Computed values

formula, space group, case, method, result
NbCuAl, "I4mm, No. 107", "(100) surface plane, 5.7 Å film", HISS, computed band-gap energy 0.00 eV
Cu2SnTe3, Cm, "Ag substituting for Cu, 1 in 10", BEEF-vdW, electronic density of states near the Fermi level (within about 0.4 eV) 0.214 states/eV per atom